First-principles data

With r2SCAN+rVV10, we obtain for GaPTeSe3 (P1) a compression modulus of 24 GPa.
Calculations on Ni3Pt3Al2 (Pmmm) with r2SCAN yield a 3d orbital population per Ni atom (occupied states) of 8.8, a barycentre of the filled part of the Ni 3d band referenced to the Fermi energy of -1.80 eV, a 5d orbital population per Pt atom (occupied states) of 9.0, a barycentre of the filled part of the Pt 5d band referenced to the Fermi energy of -3.97 eV, a 3p orbital population per Al atom (occupied states) of 2.2 and a barycentre of the filled part of the Al 3p band referenced to the Fermi energy of -4.75 eV.